Simulation summary

Na3Sn2F6Cl (R-3c), Ca substituting for Na (site 2 of 2), 1/6 substitution / SevenNet-l3i5 (machine-learned potential) / energy of substitution: -1.74 eV
Pd4Zn2SnGe (P4/mmm), Cd substituting for Zn (8-fold site), 1/8 substitution / r2SCAN meta-GGA / energy of substitution: 0.45 eV
Li2InGaSe4 (I-4), Si substituting for Ga, 1/5 substitution / r2SCAN meta-GGA / energy of substitution: 2.24 eV
Cs4CdZnPb2 (C2/m), Ag substituting for Cd, 1/4 substitution / r2SCAN+rVV10 / energy of substitution: 0.66 eV
Cs2Tl3Br5 (C2/m), Zn substituting for Tl (6-fold site), 1/9 substitution / AM05 / energy of substitution: 2.12 eV
TaZn2Al5 (C2/m), Hf substituting for Ta, 1/4 substitution / SevenNet-l3i5 (machine-learned potential) / energy of substitution: -0.37 eV
CaPd2PAs (I4mm), Sn substituting for As, 1/9 substitution / r2SCAN meta-GGA / energy of substitution: 0.57 eV
LaYAuZn (F-43m), Cu substituting for Au, 1 in 8 / r2SCAN meta-GGA / energy of substitution: 1.39 eV
WMoGe2Si2 (Amm2), Mn substituting for W, 1 in 6 / MACE-MPA-0 (machine-learned potential) / energy of substitution: 0.27 eV
Ca2Ir2GaSi (P4mm), Mg substituting for Ca (8-fold site), 1/8 substitution / SOGGA (remark: doubtful: it includes the strain energy of another functional's geometry) / energy of substitution: 0.60 eV
Pt3NiAl5 (P3m1), Pb substituting for Al (site 4 of 5), 1/20 substitution / HSE06 hybrid DFT (remark: doubtful: it includes the strain energy of another functional's geometry) / energy of substitution: 1.66 eV
zinc-blende SiGe, Be substituting for Si, 1/16 substitution / HSE06 hybrid DFT (remark: doubtful: it includes the strain energy of another functional's geometry) / energy of substitution: 1.84 eV
InAsO4 (indium orthoarsenate) (Cmcm), Pb substituting for In, 1/8 substitution / MACE-MPA-0 (machine-learned potential) / energy of substitution: 1.82 eV
chalcopyrite-type silver iron disulfide, Pb substituting for Ag, 1/16 substitution / r2SCAN meta-GGA / energy of substitution: 0.00 eV
CaTiSb2 (R-3m), Zr substituting for Ti, 1/7 substitution / r2SCAN meta-GGA / energy of substitution: -0.68 eV
C15 TiCr2, vanadium substituting for Cr, 1/16 substitution / r2SCAN-L (remark: doubtful: it includes the strain energy of another functional's geometry) / energy of substitution: 0.06 eV
MgPtCuIn (F-43m), Ni substituting for Cu, 1/8 substitution / MACE-MPA-0 (machine-learned potential) / energy of substitution: -0.12 eV
Cu2ZnAlSe4 (I-42m), Sn substituting for Al, 1/4 substitution / SCAN+rVV10 (remark: doubtful: it includes the strain energy of another functional's geometry) / energy of substitution: 1.33 eV
SrAlNbO5 (C2/c), Ta substituting for Nb, 1 in 4 / WC (remark: doubtful: it includes the strain energy of another functional's geometry) / energy of substitution: -0.69 eV
Ga7AlN6P2 (Cm), Si substituting for P (next to 1 Al and 3 Ga), 1/4 substitution / r2SCAN meta-GGA (remark: doubtful) / energy of substitution: 2.21 eV
Sb2Se2Te (R-3m), As substituting for Se, 1/14 substitution / HSE06+D3(BJ) (remark: doubtful: it includes the strain energy of another functional's geometry) / energy of substitution: 0.87 eV
Hg5O4Br2 (Ibam), Zn substituting for Hg (site 1 of 3), 1/20 substitution / r2SCAN+D4 / energy of substitution: -2.10 eV
RuNi3Si4 (R3), Sb substituting for Si (next to 6 Ni, 1 Ru and 6 Si), 1/16 substitution / PET-OMat-S (machine-learned potential) / energy of substitution: 2.24 eV
CaLaAuCu (F-43m), Y substituting for Ca, 1/8 substitution / DFT (PBEsol) / energy of substitution: -0.13 eV
L21 MnCo2Ge, Zn substituting for Mn, 1/8 substitution / DFT-LDA / energy of substitution: -0.02 eV
Ba2Ga3Si (P-6m2), Al substituting for Si, 1/4 substitution / r2SCAN+SOC (remark: doubtful: it includes the strain energy of another functional's geometry) / energy of substitution: 0.12 eV
thortveitite-type indium digermanate, Bi substituting for Ge, 1/6 substitution / r2SCAN+D3(BJ)-ATM / energy of substitution: 4.07 eV
CaRh3Sn2 (P6mm), Sr substituting for Ca, 1/6 substitution / r2SCAN meta-GGA / energy of substitution: 0.05 eV
Y5Ni2Te (Fmmm), I substituting for Te, 1/4 substitution / r2SCAN meta-GGA / energy of substitution: 1.29 eV
Ni2In3 (P-3m1), W substituting for Ni, 1/12 substitution / AM05 (remark: doubtful: it includes the strain energy of another functional's geometry) / energy of substitution: 2.87 eV
Zr4PtAg (P4/mmm), Ni substituting for Pt, 1 in 4 / HSE06 hybrid DFT / energy of substitution: 1.64 eV
Hf3GeO8 (I-42m), In substituting for Hf (8-fold site), 1/12 substitution / DFT (PBEsol) (remark: doubtful) / energy of substitution: 8.11 eV